Computed values

| compound | symmetry | system | method | remark | result |
|---|---|---|---|---|---|
| bare ZnS(110) (zinc-blende phase) | - | etch step Cl2(g) → Cl (on 1 S) + Cl (on 1 Zn) (Cl2 breaking its Cl-Cl bond), 1.22 nm² supercell | ωB97M-V//r2SCAN+rVV10 | not checked against measurements | adsorption energy E_ads prior to reaction, with negative values for exothermic adsorption -0.28 eV; reaction energy from the separated reactants to the product -0.64 eV |
| amorphous phase of In-Ga-Zn-O with 2:3:1 cation stoichiometry | - | O atom (bonded to 3 In; 2.75 Å from the defect) at interstitial H (charge -1; as H on metal; nearest metals Zn at 1.7 Å, Zn at 2.0 Å, In at 2.4 Å, In at 2.8 Å and Ga at 3.6 Å) | DFT (r2SCAN) | not checked against measurements; a learned potential made the glass; usually not the lowest form at this charge; includes a lasting rearrangement of the glass; without the cell's charged background, about 0.2 eV higher per unit of positive charge; with the core hole its sign may differ | initial-state ΔBE(O 1s) vs. the O mean in the defect-free film -0.51 eV; defect-induced initial-state shift in the O 1s binding energy of the same atom 0.11 eV |
| WSi2 | I4/mmm, No. 139 | He bound to the W vacancy | DFT (r2SCAN) | not checked against measurements | common logarithm of the vacancy content per matrix atom that puts half of the He in He–vacancy complexes at 100 °C -61.3; common logarithm of the vacancy content per matrix atom that puts half of the He in He–vacancy complexes at 400 °C -34.2; common logarithm of the vacancy content per matrix atom that puts half of the He in He–vacancy complexes at 800 °C -21.7 |
| a 6-atom Mn cluster on bare GaN(10-10) | - | lowest form found, unreacted with the surface | DFT (PBEsol) | the same calculation in r2SCAN+rVV10 missed its lab check; the intact adatom is only metastable; a larger cell may hold a lower, longer shape; the flat form isn't level | average adatom–adatom binding energy per atom of the cluster, isolated-adatom reference (positive = attractive) 0.63 eV; detachment energy of one atom to an isolated adatom 0.52 eV |